DFT results

| Formula | Space group | System | Method | Result |
|---|---|---|---|---|
| Ge3Si3N8 | P-6 | under biaxial strain of +2.4% in the (0001) plane | PBEsol | static relative permittivity 9.3 |
| InSc2AlN4 | P2/m | - | PET-OMAD-S (machine-learned potential) | bulk modulus B_0 207 GPa |
| Mn2SeSO8 | Amm2 | under biaxial strain of +2% in the (001) plane | r²SCAN | unit-cell parameter a 6.919 Å; lattice parameter b 5.552 Å; lattice parameter c 8.027 Å; mass density 3.757 g/cm³; average nearest-neighbor distance ⟨d_NN⟩ 1.649 Å; distance from selenium to the closest atom in its first coordination shell 1.640 Å |
| WZrS2Te2 | Pm | - | r2SCAN+rVV10 | DOS near E_F (about ±0.4 eV) 0.284 states/eV per atom |